Within HSE06 on r²SCAN geometries, a Ga atom (bonded to 5 O; 2.75 Å from the defect) at an O vacancy (charge +2; the missing O was bonded to 1 Ga and 3 Zn; nearest metals Zn at 2.2 Å, Zn at 2.4 Å, Ga at 2.7 Å, Zn at 2.9 Å and In at 3.5 Å) in a-In–Ga–Zn–O with cation ratio In:Ga:Zn = 1:2:1 (remark: such values missed their lab check; a learned potential made the glass; the sign means little, as η is near 1) is found to have a nuclear quadrupole coupling constant C_Q of ⁷¹Ga of 16.8 MHz. Within DFT-r2SCAN, a Ga atom (bonded to 4 O; to 5 O without the defect; 2.26 Å from the defect) at an O vacancy holding one H (charge +1; as H on metal; the missing O was bonded to 2 Ga and 2 Zn; nearest metals Zn at 1.7 Å, Ga at 1.7 Å, Ga at 2.3 Å, Zn at 2.6 Å and Zn at 3.6 Å) in amorphous form of InGaZnO4 (remark: such values missed their lab check; a learned potential made the glass; the sign means little, as η is near 1) is found to have a nuclear quadrupole coupling constant C_Q of ⁷¹Ga of -9.2 MHz and a η_Q of 1. Within r²SCAN with semicore states, a Ga atom (bonded to 4 O at 1.81 to 1.85 Å) in amorphous In-Ga-Zn oxide (In:Ga:Zn = 1:1:2) (defect-free, quenched sample 4) (remark: such values missed their lab check; a learned potential made the glass) is found to have a nuclear quadrupole coupling constant C_Q of ⁷¹Ga of -15.1 MHz. A Ga atom (bonded to 5 O and 1 H; to 5 O without the defect; 1.74 Å from the defect) at an O vacancy holding one H (charge +1; as H on metal; the missing O was bonded to 3 Ga; nearest metals Ga at 1.7 Å, Ga at 1.9 Å, Ga at 2.1 Å, Ga at 3.3 Å and Ga at 3.4 Å) in amorphous form of Ga2O3 was studied in LAK on r²SCAN geometries (remark: such values missed their lab check; a learned potential made the glass), where its nuclear quadrupole coupling constant C_Q of ⁷¹Ga equals -16.2 MHz. Within LAK on r²SCAN geometries, a Ga atom (bonded to 4 O; to 5 O without the defect; 3.03 Å from the defect) at interstitial H (charge +1; as a hydroxyl; nearest metals In at 2.7 Å, In at 2.7 Å, In at 2.7 Å, Ga at 3.0 Å and In at 3.3 Å) in amorphous In-Ga oxide (In:Ga = 1:1) (remark: such values missed their lab check; a learned potential made the glass) is found to have a nuclear quadrupole coupling constant C_Q of ⁷¹Ga of -16.8 MHz. A Ga atom (bonded to 4 O; 2.50 Å from the defect) at interstitial H (charge -1; as H on metal; nearest metals In at 1.9 Å, In at 1.9 Å, Ga at 2.5 Å, Ga at 2.6 Å and In at 3.2 Å) in amorphous indium gallium oxide with an atomic In:Ga ratio of 2:1 was studied in HSE06 on r²SCAN geometries (remark: such values missed their lab check; a learned potential made the glass; usually not the lowest form at this charge; includes a lasting rearrangement of the glass), where its nuclear quadrupole coupling constant C_Q of ⁷¹Ga equals 31.8 MHz. A Ga atom (bonded to 4 O at 1.84 to 1.87 Å) in amorphous indium gallium oxide with an atomic In:Ga ratio of 1:5 (defect-free, melt-quenched sample 2) was studied in r²SCAN with semicore states (remark: such values missed their lab check; a learned potential made the glass), where its nuclear quadrupole coupling constant C_Q of ⁷¹Ga equals -6.3 MHz. Within HSE06 on r²SCAN geometries, a Ga atom (bonded to 4 O; 3.19 Å from the defect) at an O vacancy holding one H (charge +1; as H on metal; the missing O was bonded to 2 In and 1 Zn; nearest metals In at 1.9 Å, Zn at 2.3 Å, In at 2.6 Å, Ga at 2.9 Å and Ga at 3.3 Å) in a-In–Ga–Zn–O with cation ratio In:Ga:Zn = 3:2:1 (remark: such values missed their lab check; a learned potential made the glass; includes a lasting rearrangement of the glass; the sign means little, as η is near 1) is found to have a nuclear quadrupole coupling constant C_Q of ⁷¹Ga of -10.2 MHz. Within HSE06 on r²SCAN geometries, a Ga atom (neighbours O at 1.87, 1.90, 1.92 and 2.02 Å; H at 1.67 Å; nearest metal Zn at 2.92 Å; 1.68 Å from the defect) at an O vacancy holding one H (charge +1; as H on metal; the missing O was bonded to 3 In and 1 Ga; nearest metals Ga at 1.7 Å, In at 2.3 Å, In at 2.6 Å, In at 2.7 Å and In at 3.3 Å) in a-In–Ga–Zn–O with cation ratio In:Ga:Zn = 3:1:1 (remark: such values missed their lab check; a learned potential made the glass) is found to have a nuclear quadrupole coupling constant C_Q of ⁷¹Ga of 6.8 MHz and a η_Q of 0.51. A Ga atom (bonded to 5 O at 1.84 to 2.27 Å) in amorphous In-Ga-Zn oxide (In:Ga:Zn = 2:1:1) (defect-free, quenched sample 3) was studied in r²SCAN with semicore states (remark: such values missed their lab check; a learned potential made the glass), where its nuclear quadrupole coupling constant C_Q of ⁷¹Ga equals 13.1 MHz. Within DFT-r2SCAN, a Ga atom (bonded to 5 O at 1.84 to 2.08 Å) (the higher in coupling of 2 such) in a-In–Ga–Zn–O with cation ratio In:Ga:Zn = 1:3:2 (defect-free, melt-quenched sample 3) (remark: such values missed their lab check; a learned potential made the glass) is found to have a nuclear quadrupole coupling constant C_Q of ⁷¹Ga of -9.8 MHz and a η_Q of 0.80.